- tetragonal Co1 Ni1 Si4 in P4/mmm: r2SCAN mean E_vac for a set of vacancies 1.94 eV
- monoclinic Y5 Zn2 in C2/c: r2SCAN mean E_vac for a set of vacancies 1.11 eV
- tetragonal Re3 Si5 U2 in P4/mnc: r2SCAN mean E_vac for a set of vacancies 2.14 eV
- tetragonal Si3 Ta2 V3 in I4cm: r2SCAN mean E_vac for a set of vacancies 2.11 eV